DFT results

GeSb3AsTe4 (Cm) was studied in r²SCAN+D4, where its density ρ equals 6.26 g cm⁻³.

Pd₃CdO₄ (Pm3̄n, No. 223) was studied in PBE, where its density ρ equals 8.36 g cm⁻³, its energy above the convex hull of competing phases equals 8 meV/atom, its cohesive energy equals 3.63 eV/atom and its electronic density of states at the Fermi level N(EF) equals 0.17 per eV per atom.

Within r²SCAN+rVV10, ZnBaBr₄ (P4̄2₁c, No. 114) is found to have a density ρ of 4.42 g cm⁻³, an energy above the convex hull of competing phases of 18 meV/atom and a cohesive energy of 3.41 eV/atom.

Within r2SCAN, Na₃AlB₂O₆ (P1̄, No. 2) is found to have a density ρ of 2.96 g cm⁻³, an energy above the convex hull of competing phases of 37 meV/atom and a cohesive energy of 5.55 eV/atom.

Within r2SCAN, Cs2InAlF6 (Fm-3m) is found to have a density ρ of 4.74 g cm⁻³, an energy above the convex hull of competing phases of 35 meV/atom and a cohesive energy of 4.42 eV/atom.

Bi₂AgLiSe₄ (P3̄m1, No. 164) was studied in r²SCAN+rVV10, where its density ρ equals 7.20 g cm⁻³, its energy above the convex hull of competing phases equals 28 meV/atom and its cohesive energy equals 3.14 eV/atom.

Within r²SCAN+U, MnF3 (C2/m) is found to have a density ρ of 3.28 g cm⁻³ and an energy above the convex hull of competing phases of 111 meV/atom. When MnF3 (triclinic, distorted rhombohedral, P-1) is measured, the density is 3.66 g/cm³ (powder, X-ray diffraction).

Within r2SCAN, tetragonal Heusler MnRh₂Sb is found to have a density ρ of 10.38 g cm⁻³, an energy above the convex hull of competing phases of 29 meV/atom, a cohesive energy of 4.66 eV/atom and an electronic density of states at the Fermi level N(EF) of 0.32 per eV per atom.

Within r²SCAN+rVV10, La4Cu2O4Se3 (Amm2) is found to have a density ρ of 6.50 g cm⁻³, an energy above the convex hull of competing phases of 16 meV/atom and a cohesive energy of 6.13 eV/atom.

ZnFe₃C (R3̄m, No. 166) was studied in r2SCAN, where its density ρ equals 7.18 g cm⁻³, its cohesive energy equals 4.53 eV/atom and its electronic density of states at the Fermi level N(EF) equals 0.336 per eV per atom.

MnTcO3 (R3) was studied in r²SCAN+U, where its density ρ equals 5.90 g cm⁻³.

α-GaLiO₂ was studied in r2SCAN, where its density ρ equals 5.13 g cm⁻³, its energy above the convex hull of competing phases equals 38 meV/atom and its cohesive energy equals 4.70 eV/atom. In experiments on GaLiO2 (orthorhombic, Pna21), the density is 4.175 g/cm³.